First-principles data

BaBr2H4O2 (001) [C2/c], 3.8 Å thick / HSE12s / calculated minimum direct band gap: 5.446 eV
YS2 [C2/m], (010) surface, 4.3 Å film / GGA-PBEsol / IP: 5.46 eV
As3In6NP2 [P1], point defect V_P[0] (site 2 of 2), 24-atom supercell, referenced to the pure elements / PET-OMAD-S (machine-learned potential) / formation enthalpy: 1.96 eV
Cr2HfN4V (11-20) [R3m], 7.6 Å thick / r²SCAN (remark: doubtful) / D(E) averaged from about 0.2 eV below to about 0.2 eV above E_F: 0.327 states/eV per atom / spin polarization near E_F: 30.85 % / largest local spin magnetic moment μ_spin: 3.117 μB
CaCu4Mg2 [I4/mcm] / LDA / D(E) averaged from about 0.4 eV below to about 0.4 eV above E_F: 0.417 states/eV per atom
CdPb4Te5 (100) [C2/m], 7.7 Å thick / HSE / IP: 4.90 eV
AlInRh4Sc2 [P4/mmm] / HSE / calculated energy band gap: 0.00 eV
AlIr2W (110) [P4/mmm], 6.0 Å thick / r²SCAN / mean nearest-neighbor separation: 2.587 Å / slab thickness d between the centres of the outermost atoms: 4.509 Å / shortest interatomic distance d_min: 2.533 Å
CaInClBr2 [Cmcm], (110) surface, 12.2 Å film / HSE / E_surf: 0.21 J/m2
As2Ni4Sc [P42/mnm], point defect Y_Sc, on 1 of 4 sublattice sites / r²SCAN / lattice parameter a: 7.089 Å / cell parameter along the c axis: 3.714 Å / ⟨d⟩ from the doped site to its 18 NNs: 3.058 Å / change in cell volume per atom: 1.338 %
Al5MoTi2 [P4/mmm], point defect Nb_Ti (site 2 of 2), on 1 of 8 sublattice sites / MACE-MPA-0 (machine-learned potential) / substitutional energy: 0.40 eV
Hf2ZrO [Pnna] / r²SCAN / V/N: 17.5 Å³ per atom